Calculated properties

| crystal | space group | case | method | remark | result |
|---|---|---|---|---|---|
| perovskite polymorph of SrSnO3 | - | single-domain (001) film, +2% biaxial epitaxial strain, Pnma, apc ≤ bpc, at 0 K and constant strain | r²SCAN+rVV10 with PBEsol's Born charges and ε∞ | not checked against measurements | mean static relative permittivity 17.5; static out-of-plane permittivity 15.5; static dielectric tensor component εaa 18.4; b-axis static dielectric constant 18.4; static permittivity εc 15.5 |
| SiHCl3(ads) → SiCl3(ads) + H(ads) on the Mo(110) surface | - | - | harmonic transition-state theory on RPBE//rev-vdW-DF2 | it probably has a faster way to split; the saddle is mainly another motion than the bond's breaking | log10 of the backward rate constant in site⁻¹ s⁻¹ at 300 °C and unit coverages -6.3; log₁₀ of the surface reaction probability per collision from the gas phase at 300 °C -8.5 |
| wurtzite ZnO | - | F interstitial (F_{i}), chemical potentials referenced to the elemental phases | rev-vdW-DF2 with HSE06 band edges | a lower state may be missing; not checked against measurements | defect formation enthalpy with the Fermi energy at midgap 0.08 eV; equilibrium charge state for a mid-gap Fermi level -1 e |
| InGaZnO4 | P2/m, no. 10 | In vacancy adjacent to N incorporated on the O sublattice (V_{In}–N_{O}), Ga and Zn ordered in rows, charge +2, C1 symmetry, local vibrational mode: the 3rd highest of 3 | HSE06 at r²SCAN's lattice | its lab check passed, but had no case like this | harmonic vibrational wavenumber 886 cm⁻¹ |
| the transition state of the gas-phase reaction Si(OCH3)3(CH2CH2CH3) + cyclo[OSiH2OSiH2OSiH2] → Si(OCH3)2(CH2CH2CH3)(OSiH2OSiH2OSiH2OCH3) | - | singlet path, step 2 of 2; second reactant: a molecular model of a siloxane ring of three Si; surface modeled: silica | ωB97X-D3(BJ) | - | imaginary frequency magnitude 74 cm⁻¹; bond length d_O–Si of the additional bond between the two reacting species 2.10 angstrom; Mayer bond order of the additional O–Si bond between the two reactants 0.34; net charge of the first reactant fragment from Hirshfeld population analysis 0.19 e |
| sulfur–cesium neutral-atom pair in isolation | - | head-on impact, CM-frame energies, lowest electronic state obtained | scalar-relativistic r²SCAN | not checked against measurements | minimum approach distance at an energy of 1 eV 2.014 angstrom; minimum approach distance at an energy of 3 eV 1.904 angstrom; minimum approach distance at an energy of 10 eV 1.693 angstrom; minimum approach distance at an energy of 30 eV 1.441 angstrom; minimum approach distance at an energy of 100 eV 1.141 angstrom; minimum approach distance at an energy of 300 eV 0.846 angstrom |
| aqueous cleavage of the Si-H bond of SiH(SiH3)2-H (a cluster model of silicon) by HF with H3O⁺ | - | explicit solvation by 3 extra waters, 1 molar etchant in preassociated form, direct channel, not via an adduct | ωB97M-V/SMD//B3LYP-D4 | this method missed its lab check | reactant-complex free energy at 25 °C, referenced to the free reactants 31.6 kJ/mol; Gibbs energy of the activated complex minus that of the isolated reactants at 25 °C (Si–F formation and Si–H rupture with 3-fold hydrogen transfer) 101.6 kJ/mol; relative free energy of the product complex (PC) at 25 °C, with the sum of the isolated reactants set to zero -28.7 kJ/mol |
| BF3* on Ir(211) | - | - | optB88-vdW//rev-vdW-DF2 | the same calculation in rev-vdW-DF2 missed its lab check on binding energies | harmonic Gibbs free energy of adsorption at 10 Pa and 200 °C 0.73 eV; harmonic Gibbs free energy of adsorption at 10 Pa and 300 °C 0.93 eV; harmonic Gibbs free energy of adsorption at 10 Pa and 400 °C 1.13 eV |
| wurtzite Al0.75Sc0.25N with Zn on 8.33% of the cation sites and Hf on 8.33% of the cation sites | - | stress-free, one quasi-random Al28Sc12Hf4Zn4N48 cell | r²SCAN+rVV10 | - | effective CN of Al 3.9; average bond length of Al 1.903 angstrom; effective CN of Hf 4.0; average bond length of Hf 2.039 angstrom; effective CN of Sc 4.0; average bond length of Sc 2.083 angstrom |
| EtCp adlayer on Al/Co-terminated CoAl(110) | - | slab area 0.91 × 10⁻¹⁴ cm² per cell | optB88-vdW//rev-vdW-DF2 | not checked against measurements; lies above a mixture of thinner and denser layers in rev-vdW-DF2 | average formation energy per adsorbed species at 3.3 per square nanometre, relative to CH4 and H2 in the gas phase 6.08 eV |
| SiF3N(CH3)2 on tetragonal MoSi2(112) with Si termination | - | - | detailed balance with unit sticking on rev-vdW-DF2 | this method missed its lab check on binding energies | log10 of the desorption rate constant in s⁻¹ at 200 °C 10.0; log10 of the desorption rate constant in s⁻¹ at 300 °C 11.3; log10 of the desorption rate constant in s⁻¹ at 400 °C 12.2 |
| gas-phase reaction Nb(iPr)F4 → NbF4 + iPr | - | - | a collision-limit estimate on ωB97M-V//PBE0-D3(BJ) | not checked against measurements | upper-bound log10 k(p→∞) at 200 °C, with k in s⁻¹ -2.8; upper-bound log10 k(p→∞) at 300 °C, with k in s⁻¹ 1.1; upper-bound log10 k(p→∞) at 400 °C, with k in s⁻¹ 3.8 |
| H at an interstitial site in amorphous In-Ga oxide (In:Ga = 1:1 at. ratio) | - | number of atoms: 180, sample index: 7, Fermi level: CBM, reference: ½H2 | r²SCAN | a learned potential made the glass; the activation energy is too high, to judge by measurements | sum of the lowest formation energy and the long-range migration barrier, charge +1 0.15 eV |
| vanadium on Hf's site beside a vacancy of S in free-standing monolayer 1T-HfS2 | - | - | dielectric-dependent range-separated hybrid r²SCAN | - | thermodynamically stable charge state with the Fermi level at mid-gap 1 e; highest stable charge state 2 e; q_min (stable charge states) 0.00 e |
| monoclinic (P21/c) HfO2 with Ca on 3.12% of the cation sites and compensating vacancies on 1.56% of the O sites | - | clamped to the polar phase's (001) plane at -3% biaxial strain, in its own lowest orientation, one quasi-random Hf31CaO63 cell | r²SCAN+rVV10 | - | average Bader charge of Ca 1.56 e; average Bader charge of Hf 2.71 e; average Bader charge of O -1.36 e |
| cubic diamond (C) | - | O–vacancy pair (V_{C}–O_{C}), charge -2, spin 1, about Cs symmetry, nucleus: C with 4 C at 1.54 to 1.55 Å, 2.43 Å from the atom with the most spin, mean of 2 alike | r²SCAN on HSE06 geometries | in a test radical the isotropic part was over 25% off the all-electron value | isotropic ¹³C hyperfine coupling constant 17.4 MHz; dipolar ¹³C hyperfine coupling constant T (A∥ = a_iso + 2T) 2.04 MHz |
| 4H-SiC | P6_3mc, no. 186 | O interstitial adjacent to Mg incorporated on the Si sublattice (O_{i}–Mg_{Si}), 4H polytype, charge 0, Cs symmetry, local vibrational mode: the only one, mainly a stretch of C-O | r²SCAN | - | ν_harm(¹⁸O) − ν_harm(¹⁶O) for isotopic substitution of the defect O -31.2 cm⁻¹; harmonic wavenumber shift on replacing ¹²C with ¹³C at a neighboring site 1.32 Å from the defect O atom -27.7 cm⁻¹ |
| helium–zirconium neutral-atom pair in isolation | - | most stable electronic state found, E = 0 for the dissociated atoms | scalar-relativistic MP2 | not checked against measurements | interaction energy at a separation of 0.7 Å 75.43 eV; interaction energy at a separation of 0.8 Å 48.16 eV; interaction energy at a separation of 0.9 Å 31.58 eV; interaction energy at a separation of 1 Å 20.88 eV; interaction energy at a separation of 1.1 Å 13.75 eV; interaction energy at a separation of 1.2 Å 8.968 eV |
| reaction 5/2 RuSi(s) + [RuF5]2(g) → 9/2 Ru(s) + 5/2 SiF4(g) | - | - | r²SCAN+rVV10//rev-vdW-DF2 | this method missed its lab check, putting depositions too far uphill | ΔE_rxn (electronic) -16.00 eV; Gibbs free energy change at 200 °C for gaseous reactants and products each at 1 bar -16.94 eV; Gibbs free energy change at 300 °C for gaseous reactants and products each at 1 bar -17.13 eV; Gibbs free energy change at 400 °C for gaseous reactants and products each at 1 bar -17.31 eV |
| ZrB2 | P6/mmm, no. 191 | H bound to the Zr vacancy, hydrogen absorbed from gaseous H2 at a site bordered by 1 B, counting the cost of creating the vacancy by moving one Zr to its elemental phase | r²SCAN+rVV10 on rescaled r²SCAN geometries | not checked against measurements | heat of solution without zero-point correction 5.61 eV; solution energy including r2SCAN zero-point energy 5.70 eV |
| polar orthorhombic (Pca21) Hf0.5Zr0.5O2 with Ca on 3.12% of the cation sites and compensating vacancies on 1.56% of the O sites | - | (111)-oriented film at +1% epitaxial strain, biaxial, one Zr16Hf15CaO63 special quasirandom structure, uniform switching in which polar layers become spacers and vice versa | r²SCAN+rVV10 | not checked against measurements | ferroelectric switching barrier 49.7 meV per formula unit; E_reversed − E_initial (dopants fixed in place) 13.5 meV per formula unit; Ps along c (ΔP/2) 47.6 μC/cm2; out-of-plane Ps 27.4 μC/cm2 |
| the reaction Al(CH3)3* + CuI* → Al(CH3)3I* + Cu* on Al-terminated θ-CuAl2(001) | - | - | RPBE//rev-vdW-DF2 | this method puts whole depositions too far uphill; the surface itself rearranges | energy of reaction with all species adsorbed separately 0.40 eV |
| gas-phase reaction CH3N(CH3)CH2CHNCH3 → CH3NCHCH2 + N(CH3)2 | - | - | r²SCAN-D4//PBE0-D3(BJ) | not checked against measurements | reaction enthalpy at 298 K 233.8 kJ/mol |
| aqueous species Sb(HO2)3(OH)3⁻ | - | octahedral, singlet, ligand bound by 3 O, protonated at O ×3; ligand, in any protonation state: peroxide | ωB97M-V/SMD//B3LYP-D4 with no outer waters | - | Sb IAO atomic charge 2.34 e; IAO ligand charge q(HO2), mean per ligand -0.60 e; mean IAO fragment charge per hydroxido ligand -0.51 e; IAO charge on the most positive H 0.405 e |
| a free-standing (001) film of 6 cation layers cut from monoclinic (P21/c) Hf0.5Zr0.5O2 | - | Hf and Zr in alternate planes, at +3% biaxial strain, bare | r²SCAN+rVV10 | not checked against measurements | mean cation q_Bader (cation layer 1 from the surface, two-face average) 2.60 e; mean cation q_Bader (cation layer 2 from the surface, two-face average) 2.66 e; mean cation q_Bader (cation layer 3 from the surface, two-face average) 2.66 e |
| NH2 adlayer on Si-terminated Mo3Si(110) | - | slab area 1.35 × 10⁻¹⁴ cm² per cell | rev-vdW-DF2 | not checked against measurements | average formation energy per adsorbed species at 0.7 per square nanometre, relative to NH3 and H2 in the gas phase -0.87 eV; average formation energy per adsorbed species at 3.0 per square nanometre, relative to NH3 and H2 in the gas phase -0.85 eV; average formation energy per adsorbed species at 4.4 per square nanometre, relative to NH3 and H2 in the gas phase -0.78 eV; average formation energy per adsorbed species at 5.9 per square nanometre, relative to NH3 and H2 in the gas phase -0.73 eV; average formation energy per adsorbed species at 8.9 per square nanometre, relative to NH3 and H2 in the gas phase -0.57 eV; average formation energy per adsorbed species at 10.3 per square nanometre, relative to NH3 and H2 in the gas phase -0.47 eV |
| CH3CH(CH3)OH adsorbed on Cu(111) | - | - | detailed balance with unit sticking on rev-vdW-DF2 | this method missed its lab check on binding energies | log10 of the desorption rate constant in s⁻¹ at 200 °C 11.0; log10 of the desorption rate constant in s⁻¹ at 300 °C 11.8; log10 of the desorption rate constant in s⁻¹ at 400 °C 12.4 |
| EtSH adsorbed on a free monolayer of WSe2 | - | coverage 0.66 per nm², intact | r²SCAN+rVV10 | - | sum of the net atomic Bader charges over the adsorbate -0.01 e; VL shift upon adsorption 0.06 eV |
| amorphous Ga-Zn oxide (Ga:Zn = 1:5) | - | Zn atom (neighbours O at 1.92, 1.98 and 2.02 Å; H at 1.72 Å; nearest metal Ga at 2.96 Å; 1.72 Å from the defect) at an O vacancy holding one H (charge 0; as H on metal; the missing O was bonded to 1 Ga and 3 Zn; nearest metals Ga at 1.7 Å, Zn at 2.0 Å, Zn at 2.0 Å, Zn at 2.2 Å and Zn at 3.1 Å) | r²SCAN | a learned potential made the glass; this form is never the stable one in HSE06 | s contribution to the local spin moment in the PAW sphere 0.002 electrons; p component of the local spin magnetization in the PAW sphere 0.005 electrons; d contribution to the atomic spin moment inside the PAW sphere 0.004 electrons |
| SiO2 on 4H-SiC(11-20) | - | Si atom (bonded to 3 O at 1.62 to 1.65 Å and 1 C at 1.84 Å; 0.6 Å into the amorphous SiO2 from the interface) in a stack | PBEsol ΔSCF on HSE06 geometries | atoms' shifts narrowly missed their lab check; one small model of the interface; the frozen core made Si's shifts 12% too large in test molecules; includes this model's interface dipole | ΔEB(Si 2p) referenced to the average line position inside the 4H-SiC layer 1.58 eV; initial-state shift of the silicon 2p binding energy from its mean value inside the 4H-SiC 0.78 eV; Si 2p final-state shift vs. the mean BE inside the 4H-SiC 0.80 eV |
| the gas-phase reaction ReI3 → ReI2 + I | - | - | a collision-limit estimate on CCSD(T)//PBE0-D3(BJ) | not checked against measurements | upper-bound log10 k(p→∞) at 200 °C, with k in s⁻¹ -6.7; upper-bound log10 k(p→∞) at 300 °C, with k in s⁻¹ -2.9; upper-bound log10 k(p→∞) at 400 °C, with k in s⁻¹ -0.2 |
| vitreous Ta3N5 | - | reaction Ta-N + HF → Ta-F + H-N of one molecule with one Ta-N bond, one bond selected for low product energy, r = 1.91 Å, CN(attacked Ta) = 4 N, CN(leaving N) = 3 Ta, angles to the bond at the leaving atom 109° and 133° | r²SCAN+rVV10 | this method missed its lab check on reaction energies; a learned potential made the glass; other bonds change too; the search is unsure in glasses with a metal; the molecule splits at another bond first; the attacked bond doesn't fully break | energy of the product minus that of the free molecule plus the empty glass -1.97 eV |